Compound  Symmetry  Theory  V/N [Å³/atom]
La2Ge2Se  R-3m  PET-OMAD-S (machine-learned potential)  25.2